compound & space group & method & remark & alloy formation enthalpy from the P4/mmm parent compounds Y2SiTe and Y2SiS [meV per atom] \\
\hline
Y6Si3Te2S & C2/m & rSCAN & doubtful: it includes the strain energy of another functional's geometry & 5.196 \\